DFT results

compound  space group  case  theory  mean radial displacement of the defect's first coordination shell (positive outward) [Å]  maximum atomic displacement in the host lattice [Å]
zinc-blende GaSb  F-43m  neutral Sb vacancy, 32-atom cell  PBE  -0.149  0.661
GeSnO4  Pmn21  neutral Sn-on-Ge antisite, 24-atom cell  PBEsol  0.108  0.137
LaGd$_{3}$O$_{6}$ (lanthanum gadolinium oxide)  Pm  neutral O vacancy (site 3 of 6), 30-site supercell  PBE  0.048  0.131
SnGeSi$_{2}$O$_{8}$  Cmm2  neutral O vacancy (next to 1 Ge and 2 Si), 24-site supercell  PBE  0.024  0.545
BeGeAs2  P3m1  neutral Be vacancy, 36-atom cell  PBEsol  -0.076  0.257
CdHgSTe  P3m1  neutral Cd vacancy, (0001) biaxial strain ε = +0.8% (indexed on the ordered crystal's axes), 36 atoms per cell  PBEsol  -0.377  0.423
CoNi$_{3}$Si$_{8}$ (cobalt nickel silicide)  Cmmm  neutral Ni vacancy (site 1 of 2), 24-site supercell  PBE  -0.087  0.113
ZrTiN2  P-6m2  neutral Ti vacancy, 36-atom cell  PBEsol  0.115  0.125